r2SCAN+rVV10 run on As2Ga6PSb3 in #8, neutral P on the Sb site (P_Sb) (site 1 of 3), 36-atom cell, from the pure elements (remark: doubtful: it includes the strain energy of another functional's geometry) finished: E_f = -0.41 eV
MS-PBEl run on AuCNi3 in #221, Ga incorporated on the Au sublattice (Ga_Au), 1 in 8 (remark: doubtful) finished: total magnetization of the cell = 2.968 μB
MACE-MPA-0 (machine-learned potential) run on Co5Pt2RhV4 in #8 finished: transverse sound velocity v_t of the polycrystalline aggregate = 2.960 km/s, Debye characteristic temperature from elastic data = 423.0 K
r2SCAN+SOC run on Si3W5 in #15, Bi incorporated on the W sublattice (Bi_W) (15-fold site), 1 in 20 (remark: doubtful: it includes the strain energy of another functional's geometry) finished: energy of substitution = 5.06 eV
DFT (PBEsol) run on ordered PbSn2S1.5Se1.5 in #10, (110) facet, 3.6 Å film finished: ionization energy = 4.56 eV
DFT (PBEsol) run on NiPRh in #157, As incorporated on the P sublattice (As_P) (3-fold site), 1 in 9 finished: energy of substitution = 0.76 eV
r2SCAN+rVV10 run on Hf2N4NbV in #8, (010) facet, 6.2 Å film finished: specific surface energy = 3.00 J/m²
r2SCAN meta-GGA run on Nb9Ta2 in #12 finished: a-axis lattice constant = 13.62 angstrom, unit cell dimension b = 4.671 angstrom, unit-cell edge length c = 7.186 angstrom, mass density = 10.03 g cm⁻³, mean nearest-neighbour distance = 2.837 angstrom, angle β between the conventional lattice vectors a and c = 119.8 degrees
rev-vdW-DF2 run on TaW3S2Se6 in P-6m2, neutral Se-on-S antisite, 48-atom cell, from the pure elements (remark: doubtful: it includes the strain energy of another functional's geometry) finished: E_f = 0.63 eV
DFT-LDA run on L12 Rh3Sc, (311) facet, 4.7 Å film (remark: doubtful: it includes the strain energy of another functional's geometry) finished: specific surface energy = 2.71 J/m²
mBEEF run on Mg2Y in I41/amd, (001) surface, 20.6 Å film finished: workfunction = 3.03 eV
r2SCAN+SOC run on Ir3Pt in #123, (110) facet, 7.7 Å film finished: near-Fermi-level density of states (DOS, window half-width ≈ 0.2 eV) = 1.276 states/eV per atom
r2SCAN meta-GGA run on AgGa3Sr2 in #69, Zn incorporated on the Ga sublattice (Zn_Ga) (site 1 of 2), 1 in 18 finished: near-Fermi-level density of states (DOS, window half-width ≈ 0.4 eV) = 0.555 states/eV per atom
DFT (PBEsol) run on In5Ti2 in #127, Tl incorporated on the In sublattice (Tl_In) (site 1 of 2), 1 in 20 finished: energy of substitution = 0.44 eV
WC run on ordered Hg0.25Zn0.75Se0.75Te0.25 in #6, S incorporated on the Se sublattice (S_Se) (next to 1 Hg and 3 Zn), 16.7% S finished: calculated energy separation between the highest filled and lowest empty states = 0.000 eV
r2SCAN+rVV10 run on Ba2O2RuSe2 in #12 finished: maximum spin magnetic moment on a single atom = 1.246 μB